Computed values

At the r²SCAN level, CuGa2PSe2 in I-4m2, No. 119 shows a ΔEf of -0.55 eV atom⁻¹.
According to mBEEF, Al3NbO7 in Pnma, No. 62 (remark: doubtful: it includes the strain energy of another functional's geometry) has a ΔEf of -2.97 eV atom⁻¹.
At the MACE-MPA-0 (machine-learned potential) level, TlSe-type InGaSe2 (started as P4/ncc) shows a ΔEf of -0.52 eV atom⁻¹.
According to BEEF-vdW, TaTiP in Pnma, No. 62 (remark: doubtful: it includes the strain energy of another functional's geometry) has a ΔEf of -0.91 eV atom⁻¹.
According to r²SCAN, CuRhNi2Al2 in Amm2, No. 38 has a ΔEf of -0.44 eV atom⁻¹.
According to PBEsol, Sc2O2Se in P-3m1 has a ΔEf of -3.02 eV atom⁻¹.
At the SCAN level, rock-salt YSe in Fm-3m, No. 225 shows a ΔEf of -1.98 eV atom⁻¹.
According to BLYP+D3(BJ), CdGe2O5 in P-1, No. 2 (remark: doubtful: it includes the strain energy of another functional's geometry) has a ΔEf of -1.50 eV atom⁻¹.